crystal; space group; case; theory; remark; result
Mg3CdTe4; No. 215; yttrium atom occupying a magnesium lattice site, alloy with ordered site occupancies; HSE06; "the carriers may be the host's own; spin-orbit coupling matters here, and is left out; the host's gap may be too narrow; this method missed its lab check"; "(+1/-1) transition level above the valence band 2.53 eV; (+1/-1) transition level below the conduction band 0.22 eV"
Al8SbAs7; No. 216; oxygen interstitial, alloy with ordered site occupancies; r2SCAN with HSE06 band edges; a lower state may be missing; "(+1/-1) transition level above the valence band 0.34 eV; (+1/-1) transition level below the conduction band 1.31 eV; (-1/-2) double acceptor level above the valence band 0.62 eV; (-1/-2) double acceptor level below the conduction band 1.04 eV"
rutile MgF2; No. 136; beryllium atom occupying a magnesium lattice site; r2SCAN with HSE06 band edges + a polaron self-interaction correction; the host's gap may be too narrow; "(+1/0) donor level above the valence band 2.12 eV; (+1/0) donor level below the conduction band 7.34 eV"
rutile SnO2; P42/mnm; vacancy of Sn, net spin 1 μB at charge -3 and 0 μB at charge -4; DD-r2SCAN; an unsure charge correction; "(-3/-4) transition level above the valence band 3.15 eV; (-3/-4) transition level below the conduction band 0.84 eV"
an extra Ni atom in hydrogenated amorphous silicon carbonitride (SiCN:H) with 21% H; -; mean over cells' lowest sites; PBEsol on r2SCAN geometries; "not checked against measurements; the glass is a bond-switching model; the guest binds to a flaw of the glass in some cells; charge or spin leaves the guest in some cells; inside a band"; (+3/+2) triple donor level above the valence band -0.53 eV
B-Nb2O5; -; gadolinium atom occupying a niobium lattice site; DD-RSH-CAM; "a charge may not be stable; 4f levels left out"; "(0/-1) acceptor level above the valence band 1.84 eV; (0/-1) acceptor level below the conduction band 2.98 eV"
Cl on an inner site of S in free-standing monolayer TiS3; -; -; dielectric-dependent range-separated hybrid r2SCAN; "depends on the cell's size; such values missed their lab check"; "(+1/0) donor level above the valence band 0.83 eV; (+1/0) donor level below the conduction band 0.68 eV; absolute (+1/0) transition level (vacuum level = 0) -5.20 eV"
monoclinic ZrO2; P21/c; Se on O's site, on the O site with 4 Zr neighbours at a mean 2.21 Å, net spin 1 μB at charge +5 and 0 μB at charge +4; HSE06; "it has rearranged away from the named sites; one charge is never the lowest (negative U); an unsure charge correction; the host itself traps this carrier about as well"; "(+5/+4) transition level above the valence band 0.29 eV; (+5/+4) transition level below the conduction band 5.00 eV"
cubic Sc2O3; Ia-3; Au on Sc's site, on the 24d site with 6 O neighbours at a mean 2.12 Å; r2SCAN with HSE06 band edges; "spin-orbit coupling matters here, and is left out; less sure for a partly filled d or f shell; the host's gap may be too narrow"; "(0/-2) transition level above the valence band 3.09 eV; (0/-2) transition level below the conduction band 2.60 eV"
InAl3P4; No. 215; tin atom occupying a phosphorus lattice site, alloy with ordered site occupancies; r2SCAN with HSE06 band edges; "the host's gap may be too narrow; this method missed its lab check"; "(+1/0) donor level above the valence band 0.55 eV; (+1/0) donor level below the conduction band 1.85 eV; (0/-1) acceptor level above the valence band 1.15 eV; (0/-1) acceptor level below the conduction band 1.25 eV"
an extra Ni atom in hydrogenated amorphous silicon carbide (SiC:H) with 42% H; -; mean over cells' lowest sites; PBEsol on r2SCAN geometries; "not checked against measurements; the glass is a bond-switching model; inside a band"; (+2/0) transition level above the valence band -0.04 eV
cubic La2O3; No. 206; silicon atom occupying an oxygen lattice site; G0W0@r2SCAN + r2SCAN relaxation energies; "r2SCAN misplaces the host's 4f levels; the host's gap may be too narrow; not converged with the cell's size; not checked against measurements"; (0/-2) transition level above the valence band 4.57 eV
HfZrO4; No. 7; hydrogen interstitial next to an aluminum atom occupying a zirconium lattice site, total magnetization (μB): 1 for q = -1, 0 for q = -2, metastable minimum for q = -1; DD-r2SCAN; one charge is never the lowest (negative U); "(-1/-2) double acceptor level above the valence band 2.88 eV; (-1/-2) double acceptor level below the conduction band 3.45 eV"
beta-Ga2O3; No. 12; hydrogen interstitial next to an iron atom occupying a gallium lattice site, lowest-energy configuration for each charge state; HSE06; "the pair may not be bound; not checked against measurements"; "(+2/+1) double donor level above the valence band 0.31 eV; d(ET − EV)/dp, +2/+1 level 13 meV/GPa; pressure coefficient of the (+2/+1) transition level relative to the conduction band, as depth below the CBM 34 meV/GPa"
GaP; -; missing gallium atom next to a cadmium atom occupying a gallium lattice site, lowest-energy configuration for each charge state; DD-r2SCAN; "the pair may not be bound; not checked against measurements"; "(-2/-3) triple acceptor level above the valence band 1.27 eV; d(ET − EV)/dp, -2/-3 level 47 meV/GPa; pressure coefficient of the (-2/-3) transition level relative to the conduction band, as depth below the CBM -65 meV/GPa"
Ge; -; carbon on a lattice site next to bismuth on a lattice site, total magnetic moment 0 μB for q = +1 and 1 μB for q = 0; HSE06; -; "(+1/0) donor level above the valence band 0.46 eV; (+1/0) donor level below the conduction band 0.33 eV"
α-Al2O3; R-3c; In on Al's site, in its lowest form at each charge; DD-r2SCAN; not checked against measurements; "(+1/0) donor level above the valence band 1.14 eV; d(ET − EV)/dp, +1/0 level -8 meV/GPa; pressure coefficient of the (+1/0) transition level relative to the conduction band, as depth below the CBM 59 meV/GPa"
monoclinic HfO2; -; niobium atom occupying a hafnium lattice site next to a fluorine atom occupying an oxygen lattice site, lowest-energy configuration for each charge state; DD-r2SCAN; not checked against measurements; "(+1/0) donor level above the valence band 4.48 eV; d(ET − EV)/dp, +1/0 level 28 meV/GPa; pressure coefficient of the (+1/0) transition level relative to the conduction band, as depth below the CBM -20 meV/GPa"
β-Si3N4; P63/m; B on Si's site next to Si on N's site, on the N site with 3 Si neighbours at a mean 1.73 Å, net spin 1 μB at charge -1 and 0 μB at charge -2, in a metastable form at charge -2; HISS; "one charge is never the lowest (negative U); the same atoms are lower as another defect; this method missed its lab check"; "(-1/-2) double acceptor level above the valence band 5.67 eV; (-1/-2) double acceptor level below the conduction band 0.96 eV"
BiSbTe3; P2/m; interstitial B, an ordered alloy; G0W0@r2SCAN + r2SCAN+rVV10 relaxation energies; "an unsure finite-size correction; a charge may not be stable; a lower state may be missing; spin-orbit coupling matters here, and is left out; not converged with the cell's size; not checked against measurements"; (+3/+1) transition level above the valence band 0.20 eV
2H-MoSe2; -; cobalt atom occupying a molybdenum lattice site; HSE06; "less sure for a partly filled d or f shell; a charge may not be stable; this method missed its lab check"; "(+1/0) donor level above the valence band 0.03 eV; (+1/0) donor level below the conduction band 1.38 eV"
tetragonal GeO2; -; platinum interstitial; G0W0@r2SCAN + r2SCAN relaxation energies; "a lower state may be missing; spin-orbit coupling matters here, and is left out; less sure for a partly filled d or f shell; a charge may not be stable; the host's gap may be too narrow; not converged with the cell's size; not checked against measurements"; "(+2/+1) double donor level above the valence band 3.39 eV; (+1/0) donor level above the valence band 3.12 eV"
2H-MoTe2; P63/mmc; Rh on Mo's site; DD-RSH-CAM; less sure for a partly filled d or f shell; "(+1/0) donor level above the valence band 0.26 eV; (+1/0) donor level below the conduction band 0.88 eV; (0/-1) acceptor level above the valence band 0.64 eV; (0/-1) acceptor level below the conduction band 0.50 eV"
ZrSiO4; I41/amd; interstitial Pt; HSE06; "a lower state may be missing; spin-orbit coupling matters here, and is left out; less sure for a partly filled d or f shell; a charge may not be stable; the carriers may be the host's own; the host's gap may be too narrow; this method missed its lab check"; "(-2/-3) triple acceptor level above the valence band 6.30 eV; (-2/-3) triple acceptor level below the conduction band 0.16 eV"